With RPBE//rev-vdW-DF2, we obtain for the Sc/Si-terminated ScSi(010) surface with a layer of adsorbed CN (lattice parameters c < a < b) (slab cell with a surface area of 1.16 nm²) (remark: not checked against measurements) a mean formation energy per adsorbate at 0.9 per nm², referenced to CH4(g), NH3(g) and H2(g) of 1.57 eV, a mean formation energy per adsorbate at 3.4 per nm², referenced to CH4(g), NH3(g) and H2(g) of 1.70 eV, a mean formation energy per adsorbate at 4.3 per nm², referenced to CH4(g), NH3(g) and H2(g) of 1.83 eV, a mean formation energy per adsorbate at 5.2 per nm², referenced to CH4(g), NH3(g) and H2(g) of 1.98 eV and a mean formation energy per adsorbate at 6.9 per nm², referenced to CH4(g), NH3(g) and H2(g) of 2.36 eV.

Calculations on InMe3 adsorbed on bare Ge(100), with buckled dimers (p(2×2)) (coverage 0.78 per nm², reacted: split into InC2H6 (on Ge) and CH3 (on Ge), 1 In-C bond opened) with RPBE-D3//r²SCAN+rVV10 (remark: the same calculation in r2SCAN+rVV10 missed its lab check) yield a reactive chemisorption energy, gas-phase reference (negative = exothermic) of -1.95 eV.

With scalar-relativistic Hartree-Fock, we obtain for an isolated pair of neutral Sr and Sn atoms (lowest electronic state found, spin-unrestricted) (remark: unlike r2SCAN's) a N_α − N_β at R = 0.45 Å of 6, a N_α − N_β at R = 0.5 Å of 6 and a N_α − N_β at R = 2 Å of 2.

With harmonic transition-state theory on optB88-vdW//rev-vdW-DF2, we obtain for Mo(H2O)(NH)* → Mo(NH)* + H2O* on the Mo/N-terminated β-Mo2N(001) surface (remark: the same calculation in rev-vdW-DF2 missed its lab check on barriers; the program warned about an electronic state) a common logarithm of the rate constant of the back reaction in s⁻¹ per site, at 300 °C and unit coverages of 10.3.

With r²SCAN+rVV10, we obtain for the reaction MoCl4* → MoCl3* + Cl* (further dissociation; following MoCl5 → MoCl4* + Cl*; the grafted Mo is bonded to three Cu of the surface) on Cu(111) surface, no adsorbates or surface termination groups (in-plane supercell area 0.88 nm²) (remark: not checked against measurements; a lower path may exist; the saddle may be that of another motion) a forward reaction barrier, E_a,fwd of 0.54 eV and an E_a,rev of 0.00 eV.

Calculations on an O atom (in C9H17N2O3Zr; bonded to H and O; accepting an H bond from O, donating an H bond to O) of the adsorbed product of the step O-Zr(C5H5)(NMe2)2* + O3 → O-Zr(C5H5)(NMe2)(NMeCH2-OOOH)* (earlier: ZrCp(NMe2)3 binds at O-H and loses NMe2 as HNMe2) on α-cristobalite SiO2(101) with 4.9 single silanols per nm² (coverage 0.61 per nm²) with r²SCAN ΔSCF on r²SCAN+rVV10 geometries (remark: its lab check passed, but had no case like this; the product may have lower forms) yield an initial-state component of the O 1s binding energy shift with respect to the substrate line of 1.46 eV.

With a mean-field microkinetic model on RPBE//rev-vdW-DF2 (worse than guessing on published processes), we obtain for thermal ALD of iridium films on Ir(111) from IrF6, with B2H6 as the second reactant (doses: 10 Pa for 2 s then 100 Pa for 10 s, with 5 s purges) (remark: this model missed its lab check; saturation is unsure, as dense layers rebuild the surface; no growth of Ir; that may be false, as this functional puts deposition too far uphill) a net Ir atom uptake per ALD cycle at 200 °C of 0.053 atoms/nm² and a net Ir atom uptake per ALD cycle at 300 °C of 0.13 atoms/nm².

Calculations on the reaction O-[C3H9Si]* + MoO2Cl2 → O-MoOCl2(O[C3H9Si])* at a full inhibitor layer of (dimethylamino)trimethylsilane (bound by SiMe3(NMe2) + H* → SiC3H9* + C2H7N; 2.5 per nm²) on amorphous Si2N2O with 1.7 NH2, 3.4 OH and 3.4 NH per nm² (1.18 nm² cell, gas at 10 Pa) with transition-state theory on optB88-vdW//r²SCAN+rVV10 (remark: not checked against measurements; its edge-sharing tetrahedra may be unusually reactive; one patch of a glass that a learned potential made; the slab has a lower form; with estimated vibrations) yield a log10 of the forward rate constant from the adsorbed state (s⁻¹) at 400 °C of -1.9.